- AuCa₃Ge₃ (space group C2/m): r²SCAN color coordinate L* 72, a* (CIELAB colour) -1, CIELAB b* (+ yellow, − blue) -3, CIE 1976 a,b chroma 4
- stannite HgCu₂GeS₄ (space group I4̄2m): r²SCAN average electron effective mass 0.10 m0